Computed values

wurtzite ZnO (P63mc), Mg on Zn's site next to a vacancy of O, net spin 0 μB at charge +2 and 1 μB at charge +1
functional: DFT-r2SCAN
remark: one charge is never the lowest (negative U); the pair isn't bound at some charges; such values missed their lab check
reorganisation energy λ for q = +2, starting at the q = +1 equilibrium geometry: 1.20 eV
Huang–Rhys factor for lattice relaxation after the charge-state change +1 → +2, evaluated in charge state +2: 63
energy of the effective phonon mode at charge +2, 1D configuration coordinate for the +2/+1 transition: 17 meV
energy of the effective phonon mode at charge +1, 1D configuration coordinate for the +2/+1 transition: 14 meV

non-crystalline In–Ga–Zn oxide with [In]:[Ga]:[Zn] = 4:2:3, Ga atom (bonded to 4 O; 3.40 Å from the defect) at an O vacancy (charge 0; the missing O was bonded to 2 In and 2 Zn; nearest metals Zn at 1.8 Å, In at 1.9 Å, Zn at 2.1 Å, In at 2.4 Å and Ga at 3.4 Å)
functional: DFT-r2SCAN
remark: not checked against measurements; a learned potential made the glass; with the core hole its sign may differ
Ga 1s binding energy shift in the initial-state approximation, relative to the Ga mean in the pristine film: -0.06 eV
Ga 1s binding energy shift without final-state effects, relative to the same atom in the absence of the defect: -0.02 eV

aqueous conversion of [Hf(H2P2O7)(OH)2(H2O)4] (capped trigonal prismatic, singlet, ligand bound by 1 phosphoryl O, protonated at phosphoryl O ×2) to [Hf(HP2O7)(OH)(H2O)3] (pentagonal bipyramidal, singlet, ligand bound by 3 phosphoryl O, protonated at phosphoryl O), balanced by liquid water; ligand, in any protonation state: pyrophosphate
functional: r²SCAN-D4/SMD//B3LYP-D4 with no outer waters
remark: not checked against measurements
standard Gibbs free energy change at 25 °C: -5.8 kJ/mol

Si(111) slab with every first-layer Si singly terminated by H, O atom (in C2H2F3O2; bonded to H and C) of reacted CF3COOH (turned into C2H2F3O2 (with H from the slab, on Si)), adsorbate coverage of 0.87 per nm²
functional: PBEsol ΔSCF on r²SCAN+rVV10 geometries
remark: other products may be lower
O 1s binding energy (referenced to the vacuum level of the adsorbate-free surface, calibrated to one measured line): 538.20 eV

one excess Pb atom in hydrogenated a-SiN at 20 at.% H, Fermi level at the middle of the band gap
functional: r²SCAN+rVV10 on r²SCAN geometries
remark: not checked against measurements; the glass is a bond-switching model; no lower charge was tried; the guest binds to a flaw of the glass in some cells
thermodynamically stable charge state: 0.00 e

amorphous indium zinc oxide with an atomic In:Zn ratio of 1:3, O atom (bonded to 1 In and 3 Zn; 3.48 Å from the defect) at an O vacancy with one H 3.0 Å away (charge -1; as H on metal; the missing O was bonded to 1 In and 3 Zn; the metals nearest to the vacant site are Zn at 1.4 Å, Zn at 1.5 Å, In at 2.1 Å, Zn at 2.5 Å and Zn at 3.2 Å)
functional: HSE06 on r²SCAN geometries
remark: such values missed their lab check; a learned potential made the glass; it may ionize in a larger cell; metals trap two of the electrons, and in HSE06 such forms are almost never as stable as charge +1
oxygen-17 quadrupolar coupling C_Q: -2.54 MHz

Al(CH$_3$CH(CH$_2$)CH$_3$)(CH$_2$CHCH$_2$)(ad) dissociation to Al(CH$_2$CHCH$_2$)(ad) + CH$_3$CH(CH$_2$)CH$_3$(ad) over Ni$_2$Al$_3$(10$\bar{1}$1) (Al termination)
functional: r²SCAN+rVV10//rev-vdW-DF2
remark: the same calculation in rev-vdW-DF2 missed its lab check
barrier height from the adsorbed reactant to the transition state: 0.87 eV

a-Ga$_2$O$_3$, Ga atom (bonded to 4 O; 3.45 Å from the defect) at an O vacancy with one H 3.0 Å away (charge -1; as H on metal; the missing O was bonded to 3 Ga; the metals nearest to the vacant site are Ga at 1.5 Å, Ga at 1.8 Å, Ga at 2.3 Å, Ga at 3.2 Å and Ga at 3.5 Å)
functional: DFT-r2SCAN
remark: such values missed their lab check; a learned potential made the glass; metals trap two of the electrons
gallium-71 quadrupolar coupling C_Q: -23.6 MHz
EFG asymmetry parameter η: 0.46